At the RPBE//r2SCAN+rVV10 level, the reaction Sn (adatom) + Si (top layer) → Sn (top layer) + Si (adatom) (an adatom's exchange into the top layer) on biaxially strained (−3.0%) clean Si(001)-(2×1) (periodic surface cell, 2.22 nm²) (remark: not checked against measurements) shows an activation energy barrier (E$_{a}$) of 1.51 eV and a reverse reaction barrier of 0.85 eV.